Computed values

Within HSE06, Cd at the Mg position in AuMgPdPt [Pmmm] (1 in every 8 substituted) is found to have a substitution energy of 1.16 eV.

The (110) surface of Pd2In [C2/m] (7.4 Å film) was studied in r2SCAN, where its surface energy equals 1.47 J/m².

Within HSE06, the (110) facet of Al$_{5}$Ir$_{4}$Pt [P4/mmm] (8.3-Å-thick slab) is found to have a calculated band gap of 0.00 eV.

Within HSE06, Al at the vanadium position in tetragonal IrV (1 in every 16 substituted) is found to have a substitution energy of -0.84 eV.

Within PBEsol, Pb$_{5}$S$_{3}$Se$_{2}$SnTe [Cm] is found to have a mean electron effective mass of 0.16 electron masses.

Within PBEsol, As$_{5}$Sc$_{6}$Te [C2/m] is found to have a density of states within about 0.4 eV of the Fermi level of 0.238 states/eV per atom.

Within HISS, the (100) surface of B11 TiAu [P4/nmm] (6.6 Å film) is found to have a work function of 3.67 eV.

Within PBEsol, a neutral Ba monovacancy in BaLaNO [Pmc2$_{1}$] (simulation box of 32 atoms) (remark: doubtful: the moment doesn't fit the electron count, so bands are partly filled on this k-mesh) is found to have a net spin moment of the cell of 1.731 μB and a largest spin moment on one atom of 0.251 μB.